At the LAK with a full core hole on r²SCAN geometries level, an O atom (of a hydroxyl; neighbours Ga at 1.94 Å (which has 4 O), Zn at 2.11 Å (4 O), In at 2.24 Å (6 O); H at 0.974 Å; 0.97 Å from the defect) at interstitial H (charge +1; as a hydroxyl; nearest metals Ga at 2.3 Å, Zn at 2.6 Å, In at 2.6 Å, Zn at 3.1 Å and Zn at 3.4 Å) in amorphous InGaZnO4 of low density (5.24 g/cm³) (remark: such values missed their lab check; a learned potential made the glass) shows a chemical shift of the O K absorption edge onset vs. the same atom with the defect absent of 2.10 eV and a centre-of-gravity shift of the O K-edge absorption spectrum with respect to the same atom in the defect-free cell of 0.82 eV.